Simulation summary

With PBEsol ΔSCF on r2SCAN+rVV10 geometries, we obtain for a C atom (in C8H11O2Si; bonded to 3 H and O; one of 2 alike) of the adsorbed product of the step O-H* + SiPh(OMe)3 → O-SiPh(OMe)2* + MeOH on α-cristobalite SiO2(101) surface with 4.9 single silanol groups per nm² (coverage 0.61 per nm²) (remark: not checked against measurements; the product may have lower forms) a core-level C 1s binding-energy shift (relative to C bonded to 3 H and O in gaseous SiPh(OMe)3) of -0.02 eV.